Task: estimate the VASP (PBEsol) result for the Pd Σ11(113) grain boundary with two Zr atoms.
Answer: grain boundary energy 0.341 J/m2, grain boundary embrittling potency -0.225 eV per solute and grain boundary excess volume per unit area 1.10 Å

Task: estimate the DFT code (PBE) result for a Σ5(310) V bicrystal with B and Be at the boundary.
Answer: grain boundary energy -0.957 J/m2, segregation energy E_seg -1.86 eV per solute and grain boundary embrittling potency -0.967 eV per solute

Q: What does DFT (PBE) give for the Al Σ5(310) GB with Co?
A: The grain boundary energy is -0.086 J/m2, the work of separation per unit area is 1.88 J/m2, the segregation energy of the most weakly bound solute is -0.879 eV and the grain boundary excess volume per unit area is 0.591 Å.

Q: What does our DFT code (PBE) give for a Σ5(310) W bicrystal with B and Be at the boundary?
A: The grain boundary energy is -1.06 J/m2, the grain boundary embrittling potency is -0.699 eV per solute and the grain boundary excess volume per unit area is 0.505 Å.

Task: estimate the DFT (PBE) result for the aluminum Σ = 11 (113) CSL boundary containing boron and carbon.
Answer: grain boundary energy -0.321 J/m2, segregation energy E_seg -0.637 eV per solute, segregation energy of the most weakly bound solute -0.707 eV and grain boundary excess volume per unit area 0.332 Å

Q: What does DFT (PBE) give for a Σ5(310) Co bicrystal with B and Zr at the boundary?
A: The grain boundary energy is -1.31 J/m2, the segregation energy E_seg is -1.57 eV per solute, the segregation energy of the most weakly bound solute is -1.48 eV and the grain boundary excess volume per unit area is 1.23 Å.

Task: estimate the DFT (PBE) result for a Σ5(210) Cu bicrystal with B and Ta at the boundary.
Answer: grain boundary energy -0.850 J/m2, work of separation per unit area 3.05 J/m2, segregation energy of the most weakly bound solute -1.92 eV and grain boundary excess volume per unit area 0.942 Å

Task: estimate the VASP (PBEsol) result for Ta Σ5(210) with two B.
Answer: grain boundary energy -1.36 J/m2, grain boundary embrittling potency -1.11 eV per solute and grain boundary excess volume per unit area 0.686 Å

Task: estimate the DFT code (PBE) result for Cu Σ5(310) with Ca.
Answer: grain boundary energy -0.553 J/m2, segregation energy E_seg -1.87 eV per solute, segregation energy of the most weakly bound solute -1.87 eV and grain boundary excess volume per unit area 1.40 Å

Task: estimate the DFT code (PBE) result for the Ir Σ5(310) GB with Hf.
Answer: grain boundary energy 0.498 J/m2, grain boundary embrittling potency -1.01 eV per solute, segregation energy of the most weakly bound solute -1.56 eV and grain boundary excess volume per unit area 1.08 Å

Q: What does VASP (PBEsol) give for Rh Σ5(310) with B?
A: The grain boundary energy is 0.626 J/m2, the segregation energy E_seg is -1.43 eV per solute, the segregation energy of the most weakly bound solute is -1.43 eV and the grain boundary excess volume per unit area is 0.487 Å.

Q: What does VASP (PBEsol) give for C-segregated Σ5(210) grain boundary in Mo (two solute atoms)?
A: The grain boundary energy is -2.17 J/m2, the grain boundary embrittling potency is -0.462 eV per solute and the grain boundary excess volume per unit area is 0.567 Å.

Q: What does DFT (PBE) give for a Σ7(213̄0) titanium bicrystal with two Ru impurity atoms at the interface?
A: The grain boundary energy is -0.455 J/m2, the work of separation per unit area is 3.64 J/m2, the segregation energy E_seg is -1.23 eV per solute and the segregation energy of the most weakly bound solute is -1.43 eV.

Task: estimate the VASP (PBEsol) result for Ti Σ7(213̄0) grain boundary with Ni and Ru solutes.
Answer: grain boundary energy -0.398 J/m2, work of separation per unit area 4.01 J/m2 and segregation energy E_seg -1.04 eV per solute

Task: estimate the VASP (PBEsol) result for the B-doped Pd Σ11(113) grain boundary.
Answer: grain boundary energy 0.078 J/m2, segregation energy E_seg -0.681 eV per solute, segregation energy of the most weakly bound solute -0.681 eV and grain boundary excess volume per unit area 0.261 Å

Task: estimate the DFT code (PBE) result for the Σ7(213̄0) grain boundary in titanium with segregated silicon.
Answer: grain boundary energy 0.430 J/m2, segregation energy E_seg -0.454 eV per solute, segregation energy of the most weakly bound solute -0.454 eV and grain boundary excess volume per unit area 0.529 Å